DFT results

According to DFT (r2SCAN), a Ga atom (bonded to 4 O; 2.89 Å from the defect) at an O vacancy holding two H (charge +2; as one H on metal and a hydroxyl; the missing O was bonded to 2 In, 1 Ga and 1 Zn; nearest metals In at 2.0 Å, Zn at 2.1 Å, Ga at 2.3 Å, In at 2.8 Å and Zn at 3.2 Å) in non-crystalline InGaZnO4 (remark: not checked against measurements; a learned potential made the glass; without the cell's charged background, about 0.2 eV higher per unit of positive charge; with the core hole its sign may differ) has an initial-state Ga 1s core-level binding energy shift relative to the Ga average in the defect-free film of 0.08 eV and an initial-state contribution to the Ga 1s binding energy shift, referenced to the same atom with no defect present of 0.14 eV.